First-principles data

- hexagonal VSi2, -2% uniaxial strain along [0001]: r²SCAN mean transverse strain ε_trans 0.344 %
- Ga4V2Sc (#139): r2SCAN+SOC electronic DOS in a window of about ±0.2 eV centered on the Fermi energy 0.461 states/eV per atom
- SnAg4La5 (#123): LDA (VWN) electronic DOS in a window of about ±0.2 eV centered on the Fermi energy 1.114 states/eV per atom
- NiCa4O6 (#167): LDA (remark: doubtful: it includes the strain energy of another functional's geometry) ΔE_f -2.73 eV per atom
- SnScCuSe4 (#74): r²SCAN ΔE_f -0.93 eV per atom
- In5GaP6 (P3m1): GFN1-xTB (tight binding) lowest ω_opt(Γ) (< 0 if imaginary) 31.07 1/cm
- TiCa2S2Se2 (#139): PET-OMat-S (machine-learned potential) ΔE_f -1.54 eV per atom
- Sn3TiS7Se (#160), -1% uniaxial strain along [0001]: evGW@r2SCAN theoretical direct band gap 1.640 eV
- GaLuH4F2 (#139): PBEsol (remark: doubtful) harmonic mean of the directional hole effective masses 0.463 m₀
- Ni4PdCo2Ru (#47): PBEsol mass density 10.25 g/cm^3, average distance from each atom to its closest neighbor 2.487 Å, a-axis lattice constant 3.538 Å, b 3.625 Å, unit cell dimension c 7.074 Å, mean distance between the ruthenium site and the 12 closest atoms 2.503 Å
- GaAu6Pd (#139): HSE06 theoretical band gap 0.00 eV
- C20H12Cl2N4O4 (#9): HSE06+D3(BJ) (remark: doubtful: the cell isn't fully relaxed) theoretical band gap 2.42 eV